{"compound": "HfZrO4", "space_group": "P-1", "system": "Se substitutional on O (SeO), an ordered alloy, on the 2i site with 1 Hf + 2 Zr + 1 O neighbours at a mean 2.20 Å", "method": "HSE06", "remark": "this charge state isn't settled", "closest selenium–oxygen distance, charge state +6 [Å]": 1.72, "Se off-site displacement, q = +6 [Å]": 1.84, "closest selenium–oxygen distance, charge state +4 [Å]": 1.78, "Se off-site displacement, q = +4 [Å]": 1.85, "closest selenium–oxygen distance, charge state +2 [Å]": 1.97, "Se off-site displacement, q = +2 [Å]": 1.49}